Simulation summary

RhPdIn₂ (P4/mmm, no. 123); r2SCAN; number of electrons in occupied 4d states per Rh atom: 8.5; EF-referenced center of mass of the occupied Rh 4d partial DOS: -2.50 eV; number of electrons in occupied 4d states per Pd atom: 9.4; EF-referenced center of mass of the occupied Pd 4d partial DOS: -3.44 eV; number of electrons in occupied 5s states per In atom: 1.0; EF-referenced center of mass of the occupied In 5s partial DOS: -6.98 eV
Sr₃PdP₄ (Immm, no. 71); r2SCAN; closest P–P contact distance: 2.24 Å; Pd–P nearest-neighbor distance: 2.43 Å; Sr–P nearest-neighbor distance: 3.06 Å
Ca₂Nb₃O₈ (C2/m, no. 12); r2SCAN; Nb–O nearest-neighbor distance: 2.02 Å; Ca–O nearest-neighbor distance: 2.25 Å
V₈GaC₄ (C2/m, no. 12); r2SCAN; number of electrons in occupied 2p states per C atom: 3.3; EF-referenced center of mass of the occupied C 2p partial DOS: -4.57 eV
YOF (yttrium oxide fluoride) (Fddd, no. 70); r²SCAN shifted to the HSE06 gap; static refractive index n(0): 1.72; high-frequency dielectric constant: 2.94; optical constant n at 589 nm: 1.73; long-wavelength Δn: 0.033; Δn at 589 nm: 0.035; Abbe value: 59 [measured: YOF (orthorhombic): refractive index = 1.76 (at 589 nm)]
Ba5Ge2Te2 (Cmce); r²SCAN+rVV10; number of electrons in occupied 5p states per Ba atom: 6.0; barium 5p band centre (filled states only, valence band top at zero): -14.23 eV; number of electrons in occupied 4s states per Ge atom: 1.7; germanium 4s band centre (filled states only, valence band top at zero): -7.42 eV; number of electrons in occupied 4p states per Ge atom: 4.0; germanium 4p band centre (filled states only, valence band top at zero): -1.21 eV
Hf₃Zr₃PtBi₂ (P6̄2m, no. 189); r2SCAN; N(EF) with SOC: 0.56 per eV per atom
Li2PbRh2O6 (C2/m); r2SCAN; Vzz(Rh): 3.44 ×10²¹ V/m²; asymmetry parameter η of the Rh EFG tensor: 0.42
K₂Fe(HPO₄)(H₂PO₄)F₂ (P2₁, no. 4); r²SCAN+U; depth of the other spin channel's band edge below the valence band maximum: 0.13 eV; opposite-spin conduction band edge above the CBM: 3.01 eV
GeTaF7 (P21/m); r²SCAN+rVV10; average Bader volume per Ge atom: 16.0 Å³; average Bader volume per Ta atom: 8.6 Å³; average Bader volume per F atom: 13.1 Å³
ScTi₂NbN₄ (P2/m, no. 10); r2SCAN; number of electrons in occupied 2p states per N atom: 4.2; EF-referenced center of mass of the occupied N 2p partial DOS: -5.38 eV
BaInGe (P63/mmc); r2SCAN; K0: 40 GPa